DFT results

| formula | symmetry | case | method | remark | electronic density of states near the Fermi level (within about 0.4 eV) [states/eV per atom] |
|---|---|---|---|---|---|
| tetragonal Al4MgPd3Y2 | P-4m2 | neutral palladium vacancy (8-fold site), 40-site supercell | HSE06 hybrid DFT | - | 0.479 |
| Pt7Ag4 | C2/m | - | SG4 | - | 0.782 |
| tetragonal Al2GaZr | P4/mmm | neutral zirconium vacancy, 32-site supercell | TM | - | 0.358 |
| tetragonal PdRh8 | I4/mmm | neutral interstitial boron atom, 27-site supercell | HSE06 hybrid DFT | - | 1.002 |
| ScNi4Zn | F-43m | - | AM05 | - | 0.778 |
| monoclinic GaIn5P2Sb4 | Cm | neutral interstitial copper atom, 24-site supercell | DFT (PBEsol) | doubtful: it relaxed to a cell whose proportions differ from the given one's by over 8% | 0.166 |
| hexagonal Al3Hf2Pd | P6_3/mmc | neutral antisite aluminum on the hafnium sublattice, 36-site supercell | DFT (PBEsol) | - | 0.677 |
| trigonal C5Ge2Si5 | P3m1 | - | DFT (PBEsol) | - | 0.124 |